ωB97M-V/SMD//B3LYP-D4 run on first intermediate in the aqueous cleavage of the Si-H bond of SiH(NH2)2-H (a cluster model of hydrogen-rich nitride or polysilazane) by F⁻, 3 further explicit waters, etchant at 1 mol/L, associative path; at this point: adduct finished: WBI(Si–H_leaving) = 0.86, IAO charge on the central Si atom = 1.28 e, IAO charge on the leaving H = -0.23 e, Si–O Wiberg index for the newly created bond = 0.66
ωB97M-V/SMD//B3LYP-D4 run on the second transition state in the aqueous cleavage of the Si-H bond of SiH(SiH3)F-H (a cluster model of silicon) by HF2⁻, 3 further explicit waters, etchant at 1 mol/L, associative path; at this point: Si-O forms, Si-H breaks and H transfer finished: WBI(Si–H_leaving) = 0.34, IAO charge on the central Si atom = 1.19 e, IAO charge on the leaving H = -0.29 e
ωB97M-V/SMD//B3LYP-D4 run on first transition state in the aqueous cleavage of the Si-H bond of Si(SiH3)(OH)2-H (a cluster model of silicon) by water (helped by H3PO4), 3 further explicit waters, etchant at 1 mol/L, associative path; at this point: Si-O forms and H transfer finished: WBI(Si–H_leaving) = 0.86, IAO charge on the central Si atom = 1.23 e, IAO charge on the leaving H = -0.21 e, forming-bond Si–O Wiberg index = 0.36
ωB97M-V/SMD//B3LYP-D4 run on the second transition state in the aqueous oxidation of the Si-H bond of Si(SiH3)2F-H (a cluster model of silicon) by H2O2 with NH3, 3 further explicit waters, etchant at 1 mol/L, its parts already together, multistep oxidation; at this point: H-O forms, Si-H breaks and O-O breaks (remark: probably too high, as this functional overestimates saddles with a long O-O bond) finished: WBI(Si–H_leaving) = 0.53, IAO charge on the central Si atom = 0.91 e, IAO charge on the leaving H = -0.16 e